DFT results

crystal, case, theory, remark, "E_form(ε = +1%) − E_form(ε = 0), uniaxial σ ∥ [110], q = 0, lowest-energy orientation [meV]"
gallium arsenide, "silver at the gallium position (Ag_Ga), lowest formation energy configuration for each q", HSE06, it may have changed its form, -66